α-Y2TiO5 by r2SCANh -> energy of formation -3.8 eV per atom
UZr2 [P-6m2, hexagonal] by r²SCAN -> energy of formation 0.2 eV per atom
Cs2K3Zn5As5 [P-6m2, hexagonal] by r2SCAN+rVV10 -> energy of formation -0.6 eV per atom
Sc2Pt [I4/mcm] by r²SCAN -> energy of formation -0.9 eV per atom
Ra2Sn [Pnma, orthorhombic] by r²SCAN -> energy of formation -0.6 eV per atom
BaCO3 [Fm-3m, cubic] by HSE06 -> energy of formation -2.2 eV per atom [observed: BaCO3 (Pnma): formation enthalpy = -1216 kJ/mol (298 K)]
fayalite (Fe2SiO4) by r²SCAN -> energy of formation -2.0 eV per atom [observed: formation enthalpy = -1479.9 kJ/mol (fayalite, 298 K)]
defect chalcopyrite CdIn2Te4 by GGA-PBE -> energy of formation -0.4 eV per atom